{"formula": "hexagonal lanthanum silver arsenide (LaAgAs)", "sg": "P-6m2, No. 187", "xc": "HISS+SOC", "electronic density of states near the Fermi level (within about 0.2 eV) [states/eV per atom]": 0.579, "average vF [10⁵ m/s]": 4.193}
{"formula": "Al3BN3Sb", "sg": "P3m1", "xc": "OFR2", "electronic density of states near the Fermi level (within about 0.2 eV) [states/eV per atom]": 0.126}
{"formula": "Ti2RuMoC4", "sg": "P2/m", "xc": "r2SCAN-L", "electronic density of states near the Fermi level (within about 0.2 eV) [states/eV per atom]": 0.338}
{"formula": "rhombohedral intermetallic VPd3", "sg": "R-3m, No. 166", "xc": "GGA-PBEsol", "electronic density of states near the Fermi level (within about 0.4 eV) [states/eV per atom]": 1.004, "degree of spin polarisation around EF [%]": 75.69, "largest local spin magnetic moment μ_spin [μB]": 1.313}
{"formula": "cubic silver carbide (Ag2C)", "sg": "Fm-3m, No. 225", "xc": "mBEEF", "electronic density of states near the Fermi level (within about 0.4 eV) [states/eV per atom]": 0.515}
{"formula": "rhombohedral magnesium cadmium zinc oxide (MgCd2Zn2O5)", "sg": "R3m, No. 160", "case": "(10-10) plane strained biaxially by +2%, remaining dimensions unchanged", "xc": "r2SCAN meta-GGA", "lowest Γ-point phonon frequency excluding acoustic modes (imaginary reported as negative) [1/cm]": 38.42}
{"formula": "CsRbIn2O2", "sg": "Cm", "xc": "HSE06 hybrid DFT", "formation energy [eV per atom]": -1.04}
{"formula": "rhombohedral In5B2AsSb6", "sg": "R3m, No. 160", "xc": "PET-OMat-S (machine-learned potential)", "average volume per atom [Å³ per atom]": 30.0}